Computed values

crystal & space group & system & experiment & functional & remark & result \\
\hline
C9H9ClO3 & P21 & at 2 GPa & - & MS0 & doubtful & electron band mass 4.90 m₀ \\
cubic Laves phase Pt2Pu & - & - & - & DFT-PBEsol & without LO-TO splitting & ω_max(Γ) 236 cm^-1 \\
Al2BaO6Zr & P4/mmm, tetragonal & at 5 gigapascals & - & optB88-vdW & - & computed band gap E_g 1.8 eV \\
Ag2CoY3 & P4/mmm, tetragonal & - & - & WC & - & electronic DOS in a window of about ±0.2 eV centered on the Fermi energy 0.767 states/eV per atom; spin polarization near the Fermi level 4.58 %; largest local magnetic moment (spin contribution) 0.992 μB \\
NiO3Ti & R-3, rhombohedral & 62% unlike-species pairs, R-3 ordering & NiO3Ti (trigonal): formation enthalpy = -1202.1 kJ/mol (298 K) & DFT-PBEsol & not the ground state & ΔH_f -2.1 eV atom⁻¹ \\
1T-PtS2 & - & (10-10) in-plane biaxial strain of +3% & unstrained PtS2 (CdI2 type, P-3m1): a = 3.542, c = 5.043 Å (single crystal); unstrained PtS2 (P-3m1): density = 7.83 g/cm³ & HSE06+D3 & - & lattice parameter c 5.274 Å; theoretical density 7.417 g/cm^3; mean NN distance 2.366 Å; d_min(S–first shell) 2.366 Å; longest center-to-vertex distance in the S coordination polyhedron 2.388 Å; ε_zz (z normal to the (10-10) plane) -1.220 % \\
AlGa4InO12Sc2 & C2, monoclinic & +2% [100] uniaxial strain, lateral dimensions fixed & - & DFT-PBEsol & - & elastic strain energy 2.718 meV/atom; applied uniaxial stress (σ > 0 for tension) 4.537 GPa \\
Nb5Ti2 & C2/m, monoclinic & constrained to the Ti2Mo5 lattice & - & DFT-HSE06 & - & electronic DOS in a window of about ±0.2 eV centered on the Fermi energy 1.124 states/eV per atom \\
Cl6CsNb & F-43m, cubic & - & - & DFT-PBEsol & - & incompressibility 6 GPa \\
WAg & Pm-3m & at 9 GPa & - & MACE-MPA-0 (machine-learned potential) & - & volume 16 Å³ per atom \\
Ag4Bi3Mg4Sb & I4mm, tetragonal & - & - & DFT (LDA) & - & electronic DOS in a window of about ±0.4 eV centered on the Fermi energy 0.208 states/eV per atom \\
Cd4HgSe6Zn & P1, triclinic & - & - & Stillinger-Weber (force field) & - & incompressibility 56 GPa \\
YPt7 & Fm-3m & - & - & DFT-PBEsol & - & ΔH_f -0.5 eV atom⁻¹ \\
Ag4B2GaInS8 & C2, monoclinic & - & - & DFT-HSE06 & - & computed direct band gap 2.651 eV \\
InLuSe2 & R-3m, rhombohedral & - & - & DFT-r2SCAN & - & electron band mass 1.09 m₀ \\
RaSr2RhO5 & Immm & - & - & DFT-HSE06 & - & computed band gap E_g 0.0 eV \\
AgCaSe2 & P4/mmm, tetragonal & - & - & SevenNet-l3i5 (machine-learned potential) & - & incompressibility 59 GPa \\
H6LiMnRb2 & P-3m1, trigonal & - & - & DFT (LDA) & without LO-TO splitting & ω_max(Γ) 1629 cm^-1 \\
GeO4Sc2 & R-3m, rhombohedral & at 4.5 gigapascals & - & DFT-PBEsol & - & volume 12 Å³ per atom \\
Ta2WSiC4 & P3m1 & +2.25% biaxial strain in the (0001) plane & - & DFT-r2SCAN & - & lattice constant a 3.327 Å; lattice parameter c 11.01 Å; theoretical density 9.783 g/cm^3; mean NN distance 1.991 Å; d_min(Si–first shell) 1.914 Å; longest center-to-vertex distance in the Si coordination polyhedron 2.000 Å \\
Co5Cr2Ta & Cmmm, orthorhombic & - & - & DFT-r2SCAN & - & theoretical density 10.67 g/cm^3; mean NN distance 2.414 Å; lattice constant a 7.128 Å; unit-cell edge length b 7.235 Å; lattice parameter c 3.497 Å; mean Ta-site bond distance (CN = 12) 2.584 Å \\
AlCd4Hf5 & P4/mmm, tetragonal & (001) in-plane biaxial strain of +1% & - & DFT-r2SCAN & - & volume 20 Å³ per atom \\
N5SiZr4 & R-3m, rhombohedral & at 6 gigapascals & - & optPBE-vdW & - & volume 11 Å³ per atom \\
AsGaIn2P2 & Immm, orthorhombic & at 15 gigapascals & - & DFT-r2SCAN & - & volume 18 Å³ per atom \\